Calculated properties

With hybrid DFT (HSE06), we obtain for the InGa$_2$N$_2$As(0 1 0) surface [Imm2] (5.4 Å slab) a calculated electronic band gap of 0.00 eV.